{"formula": "Sn2F3Cl", "sg": "P2_13", "case": "Cl-site Br, 1 in 4", "xc": "r2SCAN", "lattice parameter a [Å]": 7.885, "average nearest-neighbor distance at the 15-coordinate dopant site [Å]": 3.307, "ΔV/V (per-atom volumes) [%]": 2.196}
{"formula": "Al3V12Ge", "sg": "Pmmm", "case": "neutral vacancy on the vanadium sublattice (site 3 of 5), 32-atom cell", "xc": "HSE06", "near-Fermi-level density of states (DOS, window half-width ≈ 0.4 eV) [states/eV per atom]": 0.876}
{"formula": "SrCuO6I", "sg": "P312", "case": "(11-20) surface, 7.7 Å film", "xc": "r2SCAN", "total magnetic moment per atom [μB/atom]": 0.07}
{"formula": "VCdO3", "sg": "Pnma", "case": "(1 0 0) facet, 14.3 Å film", "xc": "r2SCAN", "E_vac − E_VBM [eV]": 3.99}
{"formula": "In7YP8", "sg": "P4/mmm", "case": "far pair", "xc": "PET-MAD-S 1.6 (machine-learned potential)", "defect–defect interaction energy (negative if attractive) [eV]": -0.258}
{"formula": "CrNa3SiCO7", "sg": "P2_1/m", "xc": "HSE06", "calculated band gap [eV]": 4.26}
{"formula": "ZnBeMgTe3", "sg": "P3m1", "case": "(11-20) facet, 8.5 Å film", "xc": "HISS+SOC", "remark": "doubtful: it includes the strain energy of another functional's geometry", "surface energy per unit area [J/m²]": 0.29}
{"formula": "Al6GaP6As", "sg": "R3m", "case": "neutral vacancy on the Al sublattice (site 3 of 6), 42-atom cell, from the pure elements", "xc": "r2SCAN+D3(BJ)", "energy of formation [eV]": 5.49}